Calculated properties

AlIn2Ga3N6 [Cm], +1.5% uniaxial strain along [100], other dimensions held
functional: GFN1-xTB (tight binding)
energy relative to the unstrained structure: 1.458 meV per atom
σ (uniaxial, tension positive): 2.161 GPa

TaNbCo4 [P-6m2], ε_biax = -1.6% in the (0001) plane
functional: PET-OMat-S (machine-learned potential)
energy relative to the unstrained structure: 8.823 meV per atom
avg. in-plane stress (+ = tension): -7.145 GPa

W2S3Te [Imm2], uniaxial [100] strain of -0.5%
functional: PET-OMat-S+D3(BJ) (machine-learned potential)
energy relative to the unstrained structure: 0.309 meV per atom
σ (uniaxial, tension positive): -0.993 GPa

In5GaAlN7 [R3m], +2.4% biaxial (0001) strain at constant perpendicular cell length
functional: DFT (PBE)
energy relative to the unstrained structure: 15.56 meV per atom
avg. in-plane stress (+ = tension): 6.743 GPa